Computed values

Ce2N2Se (P-3m1) was studied in r2SCAN (remark: without LO-TO splitting), where its highest-frequency Γ mode without LO–TO splitting equals 468 cm⁻¹.
Within PET-OMat-S (machine-learned potential), Li2RbCsCl4 (Amm2) is found to have a GH of 8.29 GPa, an isotropic Young's modulus in the Voigt–Reuss–Hill (VRH) scheme of 21.36 GPa, a highest zone-center phonon frequency of the computed cell of 351.3 cm⁻¹, a Poisson's ratio (Hill) of 0.289, a polycrystalline longitudinal sound velocity of 3.237 km s⁻¹ and a polycrystalline shear wave velocity of 1.765 km s⁻¹.
Zn3IrSn8 (Pm-3m) was studied in PBEsol, where its calculated band-gap energy equals 0.00 eV.
Within TASK, KCsSb2SSe3 (P1) (-0.75% isotropic strain within the (001) plane) is found to have a calculated band-gap energy of 2.58 eV.
WTi2C2Si (P-6m2) was studied in HSE06, where its enthalpy of formation equals -0.68 eV/atom.
PbHgSe2 (R3m) was studied in MS-PBEl (remark: doubtful: it includes the strain energy of another functional's geometry), where its enthalpy of formation equals -0.18 eV/atom.
In2Mg2Sr (I4/mmm) was studied in HISS (remark: without LO-TO splitting), where its highest-frequency Γ mode without LO–TO splitting equals 289 cm⁻¹.
Within PBEsol, BaSrYAsO6 (F-43m) is found to have a volume of 13.2 Å^3/atom.
Within r2SCAN+D3(BJ), SnCdBeSiP4 (I-4) is found to have a total (electronic + ionic) dielectric constant of 12.0.
MnCuYGe2 (I-4m2) (uniaxial strain ε = -1.5% along [110]) was studied in HSE06, where its softest optical mode frequency at q = 0 (negative if unstable) equals 93.11 cm⁻¹.
Within rev-vdW-DF2, AlAuZr (P-6m2) is found to have an enthalpy of formation of -0.65 eV/atom.
Within HSE06, Co2ZrSr (P4/mmm) (same cell size and shape as CaZrCo2) is found to have a calculated band-gap energy of 0.00 eV.
Sc3As2Bi (P-3m1) was studied in r2SCAN, where its elastic stiffness constant C33 equals 130.3 GPa, its elastic stiffness constant C44 equals 61.16 GPa, its Poisson's ratio (Hill) equals 0.258, its polycrystalline longitudinal sound velocity equals 4.871 km s⁻¹, its polycrystalline shear wave velocity equals 2.780 km s⁻¹ and its θD from elastic constants equals 325.8 K.
Y2In2AlN5 (R-3m) was studied in HISS, where its calculated smallest direct gap equals 3.430 eV.
Pt2PdAs2 (R-3m) was studied in PET-OMat-S (machine-learned potential) (remark: without LO-TO splitting), where its highest-frequency Γ mode without LO–TO splitting equals 198 cm⁻¹.
Within r2SCAN, Ga2In3Sb5 (R3m) is found to have an enthalpy of formation of -0.22 eV/atom.